DFT results

We ran PBEsol on tetragonal Hf4GaSi (No. 97) and found that its elastic tensor component C33 is 260.7 GPa, its elastic tensor component C44 is 106.5 GPa, its direction-averaged ωp is 3.803 eV, its ωp (basal plane) is 3.223 eV, its c-axis Drude plasma frequency is 4.754 eV and its ρ0λ averaged over transport directions is 14.16 10⁻¹⁶ Ω m².